Simulation summary

We ran rVV10 on Sb substituting for S (site 4 of 4) in VSn3S4Te4 (P3m1) (1 in 12) and found that its unit-cell edge length a is 3.847 Å, its length of lattice vector c is 25.92 Å, its average distance from the dopant site to its 3 nearest neighbors is 2.902 Å and its relative change in volume per atom is 2.422 %.
We ran DFT (PBEsol) on ZnAl3 (C2/m) and found that its unit-cell edge length a is 4.862 Å, its unit cell dimension b is 2.817 Å, its length of lattice vector c is 9.331 Å, its calculated density is 3.863 g/cm^3, its mean nearest-neighbor separation is 2.774 Å and its interaxial angle β in the conventional cell is 100.1 °.
We ran DFT (r2SCAN) on Cl substituting for O (site 2 of 6) in SrLa3Ti4O12 (Pmm2) (1 in 24) and found that its unit-cell edge length a is 5.575 Å, its unit cell dimension b is 8.024 Å, its length of lattice vector c is 5.618 Å, its average distance from the dopant site to its 2 nearest neighbors is 2.327 Å and its relative change in volume per atom is 3.379 %.
When a Br-for-I substitution (1-fold site) in Tl2AgI3 (R-3) (substitution level 1/18) is calculated with DFT (r2SCAN), the unit-cell edge length a is 10.57 Å, the length of lattice vector c is 19.94 Å, the ⟨dNN⟩ at the dopant site is 2.652 Å and the relative change in volume per atom is -1.065 %.